{"compound": "tetragonal titanium monosulphide (TiS)", "space_group": "I4_1md, #109", "method": "BLYP", "remark": "without LO-TO splitting", "highest-frequency Γ mode without LO–TO splitting [cm-1]": 352}
{"compound": "orthorhombic Pb2MgSSe2", "space_group": "Imm2, #44", "system": "+0.75% [100] uniaxial strain", "method": "r2SCAN meta-GGA", "computed minimum direct band gap [eV]": 1.498}
{"compound": "tetragonal MgLa2Y", "space_group": "P4mm, #99", "system": "+1.6% biaxial strain parallel to (001), zero out-of-plane strain", "method": "HSE06 hybrid DFT", "wavenumber of the lowest-lying optical phonon at the Brillouin zone centre (negative if imaginary) [cm-1]": 64.48}
{"compound": "TiZn2Ge", "space_group": "P4/mmm", "method": "HSE06 hybrid DFT", "ΔEf [eV/atom]": -0.30}
{"compound": "tetragonal BaHgF4", "space_group": "P4/mmm, #123", "method": "r²SCAN+D3(BJ)", "remark": "doubtful", "harmonic mean of the directional hole effective masses [m0]": 2.112}
{"compound": "trigonal MgGeSe2", "space_group": "P-3m1, #164", "method": "vdW-DF-cx", "remark": "without LO-TO splitting", "highest-frequency Γ mode without LO–TO splitting [cm-1]": 283}
{"compound": "monoclinic CuCdGaSe3", "space_group": "Cm, #8", "method": "r²SCAN+rVV10", "remark": "doubtful: the gap is so narrow that the bands may be crossed or inverted", "computed Eg [eV]": 0.13}
{"compound": "tetragonal Al3As2Sb", "space_group": "I-4m2, #119", "system": "+2.25% biaxial strain parallel to (110), zero out-of-plane strain", "method": "HSE06 hybrid DFT", "computed Eg [eV]": 1.65}